DFT results

Q: What does ωB97X-D3(BJ) give for the gas-phase ligand-exchange reaction ReCl5 + SiH(CH3)3 → ReHCl4 + SiCl(CH3)3?
A: The entropy of activation at 298 K and 1 bar relative to the separated reactants on the triplet path is -167.7 J/(mol K) and the vibrational zero-point energy of the triplet transition state relative to that of the isolated reactants is 4.0 kJ/mol.

Task: estimate the ωB97X-D3(BJ) result for the gas-phase reaction Ti(CH3)Cl3 + HI → Ti(CH3)Cl2I + HCl.
Answer: entropy of the singlet transition state relative to the separated reactants at 298 K and 1 bar -136.6 J/(mol K) and zero-point vibrational energy contribution to the enthalpy of activation from separated reactants along the singlet path -1.0 kJ/mol

Q: What does ωB97X-D3(BJ) give for the gas-phase reaction WOFI3 + HI → WOI4 + HF?
A: The entropy of the singlet transition state relative to the separated reactants at 298 K and 1 bar is -161.0 J/(mol K) and the zero-point vibrational energy contribution to the enthalpy of activation from separated reactants along the singlet path is -0.1 kJ/mol.

Task: estimate the ωB97X-D3(BJ) result for the gas-phase protolysis Ti(CH3O)I3 + CH3OH → Ti(CH3O)2I2 + HI.
Answer: entropy of the singlet transition state relative to the separated reactants at 298 K and 1 bar -155.2 J/(mol K) and zero-point vibrational energy contribution to the enthalpy of activation from separated reactants along the singlet path -11.0 kJ/mol

Task: estimate the ωB97X-D3(BJ) result for the gas-phase reaction Ti(CH3O)2Br2 + CH3OH → Ti(CH3O)3Br + HBr.
Answer: entropy of the singlet transition state relative to the separated reactants at 298 K and 1 bar -171.7 J/(mol K) and zero-point vibrational energy contribution to the enthalpy of activation from separated reactants along the singlet path -9.1 kJ/mol

Q: What does ωB97X-D3(BJ) give for the protonolysis reaction Ga(CH3)3 + CH3CH(CH3)OH → Ga(CH3CH(CH3)O)(CH3)2 + CH4 in the gas phase?
A: The entropy of the singlet transition state relative to the separated reactants at 298 K and 1 bar is -179.6 J/(mol K) and the zero-point vibrational energy contribution to the enthalpy of activation from separated reactants along the singlet path is -4.4 kJ/mol.

Q: What does ωB97X-D3(BJ) give for the gas-phase ligand exchange Pt(CH3)3Cp + GeH4 → PtH(CH3)2Cp + GeH3CH3?
A: The entropy of the singlet transition state relative to the separated reactants at 298 K and 1 bar is -169.8 J/(mol K) and the zero-point vibrational energy contribution to the enthalpy of activation from separated reactants along the singlet path is 6.3 kJ/mol.

Q: What does ωB97X-D3(BJ) give for the gas-phase protolysis ReCl5 + CH3CH(CH3)OH → Re(CH3CH(CH3)O)Cl4 + HCl?
A: The entropy of activation at 298 K and 1 bar relative to the separated reactants on the triplet path is -178.1 J/(mol K) and the vibrational zero-point energy of the triplet transition state relative to that of the isolated reactants is -9.8 kJ/mol.

Task: estimate the ωB97X-D3(BJ) (ωB97X-V for some structures) result for the gas-phase oxidative addition Ru(PhEt) + HF → RuH(PhEt)F (PhEt: ethylbenzene).
Answer: entropy of activation at 298 K and 1 bar relative to the separated reactants on the triplet path -120.1 J/(mol K) and vibrational zero-point energy of the triplet transition state relative to that of the isolated reactants -5.0 kJ/mol

Q: What does ωB97X-D3(BJ) give for the gas-phase ligand-exchange reaction GeH(CH3)3 + Al(CH3)3 → Ge(CH3)4 + AlH(CH3)2?
A: The entropy of the singlet transition state relative to the separated reactants at 298 K and 1 bar is -186.4 J/(mol K) and the zero-point vibrational energy contribution to the enthalpy of activation from separated reactants along the singlet path is 9.0 kJ/mol.

Q: What does ωB97X-D3(BJ) give for the gas-phase ligand exchange AlH2(C2H5) + SiH4 → AlH3 + SiH3CH2CH3?
A: The entropy of the singlet transition state relative to the separated reactants at 298 K and 1 bar is -161.1 J/(mol K) and the zero-point vibrational energy contribution to the enthalpy of activation from separated reactants along the singlet path is 13.6 kJ/mol.

Q: What does ωB97X-D3(BJ) give for the gas-phase ligand-exchange reaction ScBr3 + SiH2I2 → ScBr2I + SiH2BrI?
A: The entropy of the singlet transition state relative to the separated reactants at 298 K and 1 bar is -176.7 J/(mol K) and the zero-point vibrational energy contribution to the enthalpy of activation from separated reactants along the singlet path is 2.3 kJ/mol.

Q: What does ωB97X-D3(BJ) give for gas-phase Al(CH3CH(CH3)O)(CH3)2 + CH3OH → Al(CH3O)(CH3)2 + CH3CH(CH3)OH?
A: The entropy of the singlet transition state relative to the separated reactants at 298 K and 1 bar is -185.0 J/(mol K) and the zero-point vibrational energy contribution to the enthalpy of activation from separated reactants along the singlet path is -2.6 kJ/mol.

Task: estimate the ωB97X-D3(BJ) (ωB97X-V for some structures) result for the gas-phase reaction MoO2(acac)2 + SiH3NHSiH3 → MoO2(N(SiH3)2)(acac) + Hacac (second reactant: a molecular model of an imide bridge; surface modeled: silicon nitride; Hacac: acetylacetone (enol), acac: acetylacetonate).
Answer: entropy of the singlet transition state relative to the separated reactants at 298 K and 1 bar -197.4 J/(mol K) and zero-point vibrational energy contribution to the enthalpy of activation from separated reactants along the singlet path -7.0 kJ/mol

Task: estimate the ωB97X-D3(BJ) result for the gas-phase reaction Sn(CH3)4 + HCOOH → Sn(HCOO)(CH3)3 + CH4.
Answer: entropy of the singlet transition state relative to the separated reactants at 298 K and 1 bar -163.8 J/(mol K) and zero-point vibrational energy contribution to the enthalpy of activation from separated reactants along the singlet path -5.6 kJ/mol

Q: What does ωB97X-D3(BJ) give for the gas-phase ligand-exchange reaction SiF4 + BBr3 → SiBrF3 + BBr2F?
A: The entropy of the singlet transition state relative to the separated reactants at 298 K and 1 bar is -160.9 J/(mol K) and the zero-point vibrational energy contribution to the enthalpy of activation from separated reactants along the singlet path is 1.5 kJ/mol.

Q: What does ωB97X-D3(BJ) give for the gas-phase reaction Hf(OH)I3 + H2O → Hf(OH)2I2 + HI?
A: The entropy of the singlet transition state relative to the separated reactants at 298 K and 1 bar is -135.3 J/(mol K) and the zero-point vibrational energy contribution to the enthalpy of activation from separated reactants along the singlet path is -9.2 kJ/mol.

Q: What does ωB97X-D3(BJ) give for the gas-phase silylation Hf(N(CH3)2)3Cp + SiH4 → Hf(N(CH3)2)3(SiH3) + CpH?
A: The entropy of the singlet transition state relative to the separated reactants at 298 K and 1 bar is -147.2 J/(mol K) and the zero-point vibrational energy contribution to the enthalpy of activation from separated reactants along the singlet path is 1.1 kJ/mol.

Task: estimate the ωB97X-D3(BJ) result for the gas-phase addition Mo((CH3)3CN)2Cl2 + H2 → MoH((CH3)3CNH)((CH3)3CN)Cl2.
Answer: entropy of the singlet transition state relative to the separated reactants at 298 K and 1 bar -118.2 J/(mol K) and zero-point vibrational energy contribution to the enthalpy of activation from separated reactants along the singlet path 11.2 kJ/mol

Task: estimate the ωB97X-D3(BJ) result for the gas-phase reaction WO(NH2)2F2 + NH3 → WO(NH2)3F + HF.
Answer: entropy of the singlet transition state relative to the separated reactants at 298 K and 1 bar -152.7 J/(mol K) and zero-point vibrational energy contribution to the enthalpy of activation from separated reactants along the singlet path 3.1 kJ/mol

Task: estimate the ωB97X-D3(BJ) result for Rh(hfac)(CO)2 + CH3CH2I → Rh(C2H5)(hfac)I(CO)2 (gas phase, oxidative addition) (hfac: hexafluoroacetylacetonate).
Answer: entropy of the singlet transition state relative to the separated reactants at 298 K and 1 bar -170.3 J/(mol K) and zero-point vibrational energy contribution to the enthalpy of activation from separated reactants along the singlet path -4.3 kJ/mol

Q: What does ωB97X-D3(BJ) give for the protolysis reaction CH3OH + Si(CH3)2(N(CH3)2)(OCH3) → CH4 + Si(CH3)(N(CH3)2)(OCH3)2 in the gas phase?
A: The entropy of the singlet transition state relative to the separated reactants at 298 K and 1 bar is -196.1 J/(mol K) and the zero-point vibrational energy contribution to the enthalpy of activation from separated reactants along the singlet path is -0.4 kJ/mol.

Q: What does ωB97X-D3(BJ) give for the gas-phase ligand-exchange reaction Al(C2H5)2Cl + Zn(C2H5)2 → Al(C2H5)3 + Zn(C2H5)Cl?
A: The entropy of the singlet transition state relative to the separated reactants at 298 K and 1 bar is -180.7 J/(mol K) and the zero-point vibrational energy contribution to the enthalpy of activation from separated reactants along the singlet path is 3.5 kJ/mol.

Task: estimate the ωB97X-D3(BJ) result for the gas-phase reaction Ru(dmpd)2 + SiH(NH2)3 → RuH(dmpd) + Si(NH2)3(CH(C(CH2)(CH3))2) (second reactant: a molecular model of a hydride on nitride; surface modeled: silicon nitride; dmpd: 2,4-dimethylpentadienyl) (remark: another of the model's groups binds in the highest saddle, which may lie too low).
Answer: entropy of the singlet transition state relative to the separated reactants at 298 K and 1 bar -190.2 J/(mol K) and zero-point vibrational energy contribution to the enthalpy of activation from separated reactants along the singlet path 4.0 kJ/mol

Q: What does ωB97X-D3(BJ) give for the gas-phase reaction BHBr2 + H2 → BH2Br + HBr?
A: The entropy of the singlet transition state relative to the separated reactants at 298 K and 1 bar is -109.7 J/(mol K) and the zero-point vibrational energy contribution to the enthalpy of activation from separated reactants along the singlet path is 13.0 kJ/mol.

Task: estimate the ωB97X-D3(BJ) result for the gas-phase silylation Cu(iPr-amd) + Si2Cl6 → Cu(SiCl3) + SiCl3N(C(CH3)(NCH(CH3)2))(CH(CH3)2) (iPr-amd: N,N'-diisopropylacetamidinate).
Answer: entropy of the singlet transition state relative to the separated reactants at 298 K and 1 bar -208.4 J/(mol K) and zero-point vibrational energy contribution to the enthalpy of activation from separated reactants along the singlet path 7.1 kJ/mol

Task: estimate the ωB97X-D3(BJ) result for the protonolysis reaction WBr5 + HN(CH3)2 → W(N(CH3)2)Br4 + HBr in the gas phase.
Answer: ΔS‡ (298 K, 1 bar, doublet path, vs. separated reactants) -181.8 J/(mol K) and ΔZPE‡ (doublet, relative to separated reactants) -10.2 kJ/mol

Task: estimate the ωB97X-D3(BJ) result for the gas-phase ligand exchange Ni(dmap)2 + SiH(CH3)3 → NiH(dmap) + Si(CH3)3(OCH(CH2N(CH3)2)(CH3)) (dmap: 1-dimethylamino-2-propoxide).
Answer: entropy of activation at 298 K and 1 bar relative to the separated reactants on the triplet path -173.1 J/(mol K) and vibrational zero-point energy of the triplet transition state relative to that of the isolated reactants 2.6 kJ/mol

Task: estimate the ωB97X-D3(BJ) (ωB97X-V for some structures) result for the gas-phase ligand-exchange reaction WF6 + In(CH3)3 → W(CH3)F5 + In(CH3)2F.
Answer: entropy of the singlet transition state relative to the separated reactants at 298 K and 1 bar -180.0 J/(mol K) and zero-point vibrational energy contribution to the enthalpy of activation from separated reactants along the singlet path 6.6 kJ/mol

Task: estimate the ωB97X-D3(BJ) result for the gas-phase ligand-exchange reaction HfH2Cl2 + SiH4 → HfH3Cl + SiH3Cl.
Answer: entropy of the singlet transition state relative to the separated reactants at 298 K and 1 bar -151.8 J/(mol K) and zero-point vibrational energy contribution to the enthalpy of activation from separated reactants along the singlet path 10.0 kJ/mol

Task: estimate the ωB97X-D3(BJ) result for the gas-phase protolysis SiH(N(CH3)2)3 + N2H4 → SiH(N(CH3)2)2(NHNH2) + HN(CH3)2.
Answer: entropy of the singlet transition state relative to the separated reactants at 298 K and 1 bar -187.6 J/(mol K) and zero-point vibrational energy contribution to the enthalpy of activation from separated reactants along the singlet path 0.9 kJ/mol

Q: What does ωB97X-D3(BJ) give for the gas-phase reaction MoO2Br2 + CH3CH2OH → MoO2(CH3CH2O)Br + HBr?
A: The entropy of the singlet transition state relative to the separated reactants at 298 K and 1 bar is -170.3 J/(mol K) and the zero-point vibrational energy contribution to the enthalpy of activation from separated reactants along the singlet path is -11.0 kJ/mol.